Computed values

## manganese phosphide, (001)-oriented film, thickness ≈ 9 Å, As substituted for the outermost P
PBE results
magnetic moment per atom: 0.92 Bohr magnetons per atom

## hexagonal Gd2O3 [P-3m1], (0001) surface, 17.5 Å film
HSE06+D3(BJ) results
magnetic moment per atom: 2.80 Bohr magnetons per atom

## MoNiSi [F4̄3m], (110) face, 7.8 Å thin film
PBEsol results
magnetic moment per atom: 0.17 Bohr magnetons per atom

## MgP₂TiS₆ [C2], nanosheet, N = 2 layers
HSE06 results
remark: not the ground state
magnetic moment per atom: 0.20 Bohr magnetons per atom